Hf<sub>2</sub>Ta<sub>2</sub>TeSe [Imma]
functional: r²SCAN+SOC
remark: doubtful: it includes the strain energy of another functional's geometry
energy of mixing ΔE<sub>mix</sub> (reference states: HfTaSe and HfTaTe, both in space group P4/nmm): -3.201 meV atom⁻¹